Computed values

* SrMg2N2 [P-3m1, trigonal]: DFT (r2SCAN) magnetic moment 0.00 μB per atom
* CaCuSnF [P4/nmm, tetragonal]: DFT (r2SCAN) magnetic moment 0.00 μB per atom
* YBiCl6 [P-3, trigonal]: r2SCAN+D4 magnetic moment 0.00 μB per atom
* CrV(PO4)2F2 [P-1, triclinic]: r2SCAN+U (remark: the magnetic order is undecided) magnetic moment 0.21 μB per atom
* LuGaAl [P-6m2, hexagonal]: DFT (r2SCAN) magnetic moment 0.00 μB per atom
* Ca5MgB2N6 [Cmmm, orthorhombic]: DFT (r2SCAN) magnetic moment 0.00 μB per atom
* TlSbS2 [R-3m, rhombohedral]: r2SCAN+rVV10 magnetic moment 0.00 μB per atom
* SrSe7O15 [Pc]: r2SCAN+rVV10 magnetic moment 0.00 μB per atom
* Pd5HgP [P4/mmm, tetragonal]: DFT (r2SCAN) magnetic moment 0.00 μB per atom
* Cs3Sb [Pm-3m, cubic]: DFT (r2SCAN) magnetic moment 0.00 μB per atom
* Mn2RhAu [I4/mmm, tetragonal]: DFT (r2SCAN) magnetic moment 0.00 μB per atom
* Sr2FeInO5 [Ima2, orthorhombic]: DFT (r2SCAN) magnetic moment 0.00 μB per atom